MoCo7 in No. 187 by HSE06 (remark: doubtful: the run may have ended in a false, metastable or unconverged electronic or spin state) => wavenumber of the lowest-lying optical phonon at the Brillouin zone centre (negative if imaginary) -525.0 cm^-1
C26H10N4 in No. 2, at 8 GPa by PET-OMat-S+D3(BJ) (machine-learned potential) => wavenumber of the lowest-lying optical phonon at the Brillouin zone centre (negative if imaginary) 66.99 cm^-1
Sc3SnO2 in No. 194 by SevenNet-l3i5 (machine-learned potential) => wavenumber of the lowest-lying optical phonon at the Brillouin zone centre (negative if imaginary) 55.04 cm^-1
USi3 in No. 221 by PET-OMat-S (machine-learned potential) => wavenumber of the lowest-lying optical phonon at the Brillouin zone centre (negative if imaginary) 154.9 cm^-1
D022 TiAl3 by r2SCAN => wavenumber of the lowest-lying optical phonon at the Brillouin zone centre (negative if imaginary) 206.0 cm^-1
Zr2TiGe6 in No. 21 by PBEsol => wavenumber of the lowest-lying optical phonon at the Brillouin zone centre (negative if imaginary) 95.87 cm^-1
Sc4Ag2CuAl in No. 166 by PBEsol => wavenumber of the lowest-lying optical phonon at the Brillouin zone centre (negative if imaginary) 62.61 cm^-1
YGa3 in Pm-3m, on the lattice of YPt3 by PET-OMAD-S (machine-learned potential) => wavenumber of the lowest-lying optical phonon at the Brillouin zone centre (negative if imaginary) 111.0 cm^-1
MgLa2Zn3Al4 in No. 115 by PET-OMAD-S (machine-learned potential) => wavenumber of the lowest-lying optical phonon at the Brillouin zone centre (negative if imaginary) 69.97 cm^-1
Ag5SbO4Se in P4/nmm by MACE-MPA-0 (machine-learned potential) => wavenumber of the lowest-lying optical phonon at the Brillouin zone centre (negative if imaginary) 22.39 cm^-1
Mg5Mn2Se3Te4 in No. 160 by PET-OMat-S+D3(BJ) (machine-learned potential) => wavenumber of the lowest-lying optical phonon at the Brillouin zone centre (negative if imaginary) 17.15 cm^-1
FeRu6Zn in P4/mmm by MACE-MPA-0 (machine-learned potential) => wavenumber of the lowest-lying optical phonon at the Brillouin zone centre (negative if imaginary) 75.73 cm^-1
KHfCl3 in P63/mmc by PET-OMat-S (machine-learned potential) => wavenumber of the lowest-lying optical phonon at the Brillouin zone centre (negative if imaginary) -34.56 cm^-1
InMn4NiSe8 in No. 216 by PET-OMat-S (machine-learned potential) => wavenumber of the lowest-lying optical phonon at the Brillouin zone centre (negative if imaginary) 70.20 cm^-1
Fe2Pt2Ni5 in No. 12 by MACE-MPA-0 (machine-learned potential) => wavenumber of the lowest-lying optical phonon at the Brillouin zone centre (negative if imaginary) 70.45 cm^-1
C7H5As in No. 7 by r2SCAN+D3(BJ)-ATM => wavenumber of the lowest-lying optical phonon at the Brillouin zone centre (negative if imaginary) 18.55 cm^-1, one-third of the trace of the high-frequency dielectric tensor 3.107, isotropically averaged refractive index n(λ → ∞) 1.763
HfAuGa in P-62m by MACE-MPA-0 (machine-learned potential) => wavenumber of the lowest-lying optical phonon at the Brillouin zone centre (negative if imaginary) 54.49 cm^-1
RuCu2Al4 in No. 65 by HSEsol => wavenumber of the lowest-lying optical phonon at the Brillouin zone centre (negative if imaginary) 113.5 cm^-1
Ti3Mg in No. 221 by EAM (force field) => wavenumber of the lowest-lying optical phonon at the Brillouin zone centre (negative if imaginary) 178.5 cm^-1
W4SiC in No. 124 by PET-MAD-S 1.6 (machine-learned potential) => wavenumber of the lowest-lying optical phonon at the Brillouin zone centre (negative if imaginary) 95.78 cm^-1
Au2InBi in No. 47 by r2SCAN => wavenumber of the lowest-lying optical phonon at the Brillouin zone centre (negative if imaginary) 26.28 cm^-1
Mg2CuAlS4 in No. 121 by PET-OMat-S (machine-learned potential) => wavenumber of the lowest-lying optical phonon at the Brillouin zone centre (negative if imaginary) 90.85 cm^-1
ZnHgSeTe in No. 25 by PET-OMat-S (machine-learned potential) => wavenumber of the lowest-lying optical phonon at the Brillouin zone centre (negative if imaginary) 30.82 cm^-1
ZrAgGe2 in No. 129 by PBEsol => wavenumber of the lowest-lying optical phonon at the Brillouin zone centre (negative if imaginary) 81.21 cm^-1
SrCu3InSe4 in No. 40 by SevenNet-l3i5 (machine-learned potential) => wavenumber of the lowest-lying optical phonon at the Brillouin zone centre (negative if imaginary) 32.17 cm^-1
Ta6ON5 in I4/mmm by SevenNet-0 (machine-learned potential) => wavenumber of the lowest-lying optical phonon at the Brillouin zone centre (negative if imaginary) 52.35 cm^-1
C24H10F24N10Ir2 in No. 2 by r2SCAN+rVV10 => wavenumber of the lowest-lying optical phonon at the Brillouin zone centre (negative if imaginary) 26.28 cm^-1
C4H12Br4FeP in No. 216, +2% biaxial strain in the (001) plane, other dimensions held by HSE06+D3 => wavenumber of the lowest-lying optical phonon at the Brillouin zone centre (negative if imaginary) 34.04 cm^-1
LaFe2Ga in No. 194 by HSE06 => wavenumber of the lowest-lying optical phonon at the Brillouin zone centre (negative if imaginary) 60.54 cm^-1
InAl7As7Bi in No. 8 by PET-OMat-S (machine-learned potential) => wavenumber of the lowest-lying optical phonon at the Brillouin zone centre (negative if imaginary) 44.07 cm^-1
B6As in No. 166, +2.25% shear strain between [0001] and [11-20] by PBEsol => wavenumber of the lowest-lying optical phonon at the Brillouin zone centre (negative if imaginary) 222.8 cm^-1, one-third of the trace of the high-frequency dielectric tensor 7.760, isotropically averaged refractive index n(λ → ∞) 2.786
Ca2CdPt4Ge3 in No. 115 by MACE-MPA-0 (machine-learned potential) => wavenumber of the lowest-lying optical phonon at the Brillouin zone centre (negative if imaginary) 34.57 cm^-1